First-principles data

1. ErHg<sub>2</sub>In (No. 225): LDA formation energy -0.46 eV per atom
2. Rb<sub>3</sub>ReO<sub>5</sub> (No. 4): r2SCAN formation energy -1.94 eV per atom
3. AlHf<sub>4</sub>Se<sub>8</sub> (No. 216): r2SCAN+rVV10 formation energy -1.38 eV per atom
4. BeW<sub>3</sub>O<sub>7</sub> (No. 173): r2SCANh formation energy -2.17 eV per atom
5. HfAlCN (No. 156): r2SCAN formation energy -1.12 eV per atom
6. NaGa2(N3)N2 (Cmc21): r2SCAN formation energy -0.33 eV per atom
7. La<sub>4</sub>ON<sub>2</sub> (No. 166): vdW-DF3-opt2 formation energy -1.77 eV per atom
8. WRuOs (No. 63): r2SCAN formation energy -0.01 eV per atom
9. K<sub>2</sub>CdSnTe<sub>4</sub> (No. 82): r2SCAN formation energy -0.75 eV per atom
10. ordered Sr<sub>3.5</sub>Ca<sub>0.5</sub>Ta<sub>3</sub>VO<sub>12</sub> (No. 155): r2SCAN formation energy -3.18 eV per atom
11. TiB<sub>2</sub>O<sub>5</sub> (No. 160): r2SCAN+U formation energy -2.72 eV per atom
12. HfPtSb (F-43m): r2SCAN+rVV10 formation energy -0.72 eV per atom
13. K<sub>4</sub>Hf<sub>2</sub>(O<sub>2</sub>)F<sub>10</sub> (No. 58): r2SCAN+rVV10 formation energy -3.43 eV per atom
14. ordered NiIn<sub>0.5</sub>Ga<sub>0.5</sub> (No. 187): r2SCAN formation energy -0.27 eV per atom
15. Li<sub>2</sub>HgSiSe<sub>4</sub> (No. 111): r2SCAN+rVV10 formation energy -0.80 eV per atom
16. Ti2Pt2AlSb (I-42d): PBEsol formation energy -0.88 eV per atom
17. lithium peroxide (No. 160): r2SCAN formation energy -1.46 eV per atom; vs experiment: Li2O2 (hexagonal, P63/mmc): formation enthalpy = -632.62 kJ/mol (298 K)
18. ErSiS (No. 156): r2SCAN formation energy -1.41 eV per atom
19. Ba<sub>2</sub>AgScO<sub>4</sub> (No. 123): r2SCAN+rVV10 formation energy -2.77 eV per atom
20. Sr<sub>2</sub>AgInAs<sub>2</sub>H<sub>2</sub> (No. 115): r2SCAN formation energy -0.69 eV per atom
21. MgBeSe<sub>2</sub> (No. 122): r2SCAN+rVV10 formation energy -1.16 eV per atom
22. AsTe2 (P21/c): r2SCAN+rVV10 formation energy 0.02 eV per atom
23. NaRh<sub>3</sub>Ga<sub>2</sub> (No. 191): r2SCAN formation energy -0.33 eV per atom
24. AgZn<sub>2</sub>AlS<sub>4</sub> (No. 31): HSE06+D3 formation energy -0.91 eV per atom